At the r²SCAN on HSE06 geometries level, a $\mathrm{V_{Ge}}$ center in zinc-blende SiGe (an ordered alloy, charge -3, spin 1/2, about C2v symmetry, nucleus: Ge with 4 Si at 2.40 to 2.43 Å, 6.51 Å from the atom with the most spin, mean of 2 alike) (remark: a lower, rearranged state exists; the state is in doubt) shows a site spin magnetisation (Voronoi-cell integration) of 0.016 electrons. At the r²SCAN on HSE06 geometries level, a nearest-neighbor $\mathrm{Hf_{Si}}$–$\mathrm{V_{O}}$ pair in α-quartz silicon dioxide (P3$_2$21, no. 154) (charge -1, spin 1/2, about C1 symmetry, nucleus: Si with 3 O at 1.68 Å and 1 Hf at 2.62 Å, 2.62 Å from the atom with the most spin) (remark: a lower, rearranged state exists) shows a site spin magnetisation (Voronoi-cell integration) of 0.167 electrons. According to PBEsol on HSE06 geometries, a nearest-neighbor $\mathrm{Ge_{Si}}$–$\mathrm{H_{i}}$ pair in elemental silicon-I (charge 0, spin 1/2, about C3v symmetry, nucleus: Si with 4 Si at 2.36 Å, 4.46 Å from the atom with the most spin, mean of 3 alike) (remark: this charge is never the stable one; probably depends on the cell's size) has a site spin magnetisation (Voronoi-cell integration) of 0.005 electrons. According to HSE06, a nearest-neighbor $\mathrm{F_{N}}$–$\mathrm{V_{Ga}}$ pair in wurtzite gallium(III) nitride (charge 0, spin 1/2, about C1 symmetry, nucleus: F with 3 Ga at 2.06 to 2.11 Å, part of the defect, 3.62 Å from the atom with the most spin) has a site spin magnetisation (Voronoi-cell integration) of 0.000 electrons. According to HSE06, a nearest-neighbor $\mathrm{V_{N}}$–$\mathrm{V_{Si}}$ pair in sinoite (disilicon dinitride oxide) (charge 0, spin 1/2, about C1 symmetry, nucleus: Si with 2 O at 1.64 to 1.66 Å and 2 N at 1.76 to 1.80 Å, part of the defect, 3.3 Å from the atom with the most spin) has a site spin magnetisation (Voronoi-cell integration) of -0.001 electrons. At the r²SCAN on HSE06 geometries level, a nearest-neighbor $\mathrm{N_{O}}$–$\mathrm{V_{O}}$ pair in hafnon (hafnium orthosilicate) (charge 0, spin 1/2, about Cs symmetry, nucleus: Hf with 7 O at 2.04 to 2.23 Å, 3.71 Å from the atom with the most spin) (remark: this charge is never the stable one) shows a site spin magnetisation (Voronoi-cell integration) of 0.113 electrons. According to PBEsol on HSE06 geometries, a nearest-neighbor $\mathrm{O_{N}}$–$\mathrm{V_{N}}$ pair in β-trisilicon tetranitride (P6$_3$/m, no. 176) (charge +1, spin 1/2, on the N site with 3 Si at a mean 1.73 Å and the N site with 3 Si at a mean 1.74 Å, about Cs symmetry, nucleus: Si with 3 N at 1.72 to 1.75 Å, 2.71 Å from the atom with the most spin) (remark: this charge is never the stable one) has a site spin magnetisation (Voronoi-cell integration) of 0.158 electrons. According to r²SCAN on HSE06 geometries, a nearest-neighbor $\mathrm{V_{C}}$–$\mathrm{V_{C}}$ pair in 4H-carborundum (4H polytype, charge -1, spin 1/2, on the quasi-cubic site of C and the quasi-cubic site of C, about C1 symmetry, nucleus: C with 4 Si at 1.86 to 1.89 Å, 4.79 Å from the atom with the most spin) has a site spin magnetisation (Voronoi-cell integration) of 0.030 electrons. According to r²SCAN on HSE06 geometries, a vacancy of O next to interstitial H in hexagonal La2O3 (P-3m1) (charge -2, spin 3/2, on the O site with 4 La at a mean 2.39 Å, about C3v symmetry, nucleus: La with 7 O at 2.35 to 2.86 Å and 1 H at 2.44 Å, 6.07 Å from the atom with the most spin) (remark: the ground state is unsure) has a site spin magnetisation (Voronoi-cell integration) of 0.018 electrons. According to HSE06, a nearest-neighbor $\mathrm{N_{O}}$–$\mathrm{F_{i}}$ pair in baddeleyite-type hafnium dioxide (charge -1, spin 1/2, on the O site with 3 Hf at a mean 2.08 Å, about C1 symmetry, nucleus: Hf with 6 O at 2.04 to 2.27 Å and 1 N at 2.15 Å, 2.15 Å from the atom with the most spin) (remark: this charge is never the stable one) has a site spin magnetisation (Voronoi-cell integration) of -0.007 electrons, a s-orbital spin population in the atom's PAW sphere of -0.001 electrons, a PAW-sphere p spin population of the atom of -0.001 electrons and an atomic d spin population ρ$_d$ (PAW sphere) of -0.010 electrons. At the PBEsol on HSE06 geometries level, a $\mathrm{O_{P}}$ center in zinc-blende gallium(III) phosphide (charge 0, spin 1/2, about C3v symmetry, nucleus: P with 4 Ga at 2.35 to 2.39 Å, 4.42 Å from the atom with the most spin, mean of 6 alike) shows a site spin magnetisation (Voronoi-cell integration) of 0.010 electrons. At the HSE06 level, a nearest-neighbor $\mathrm{N_{O}}$–$\mathrm{Si_{In}}$ pair in bixbyite indium sesquioxide (charge +3, spin 1/2, on the In site with 6 O at a mean 2.19 Å, about C1 symmetry, nucleus: In with 5 O at 2.09 to 2.31 Å, 3.56 Å from the atom with the most spin) shows a site spin magnetisation (Voronoi-cell integration) of -0.001 electrons, a s-orbital spin population in the atom's PAW sphere of -0.001 electrons and a PAW-sphere p spin population of the atom of -0.001 electrons. At the r²SCAN on HSE06 geometries level, a $\mathrm{C_{O}}$ center in α-aluminium oxide (charge 0, spin 1, about C2 symmetry, nucleus: Al with 5 O at 1.83 to 2.06 Å and 1 C at 2.09 Å, 2.09 Å from the atom with the most spin, mean of 2 alike) shows a site spin magnetisation (Voronoi-cell integration) of 0.060 electrons. At the PBEsol on HSE06 geometries level, F on O's site next to N on O's site in β-Ga2O3 (C2/m) (charge +1, spin 1/2, on the O site with 3 Ga at a mean 1.91 Å and the O site with 3 Ga at a mean 1.87 Å, about C1 symmetry, nucleus: F with 2 Ga at 1.92 to 2.17 Å, part of the defect, 2.89 Å from the atom with the most spin) shows a site spin magnetisation (Voronoi-cell integration) of 0.002 electrons. At the DD-PBE0 on HSE06 geometries level, a $\mathrm{Si_{N}}$ center in w-aluminium nitride (charge 0, spin 1/2, about C1 symmetry, nucleus: Si with 4 Al at 2.22 to 2.27 Å, part of the defect and with the most spin) shows a site spin magnetisation (Voronoi-cell integration) of 0.466 electrons. According to r²SCAN on HSE06 geometries, Fe on Ti's site in rutile TiO2 (P42/mnm) (charge +2, spin 2, about Cs symmetry, nucleus: Fe with 6 O at 1.76 to 1.91 Å, part of the defect and with the most spin) has a site spin magnetisation (Voronoi-cell integration) of 2.332 electrons.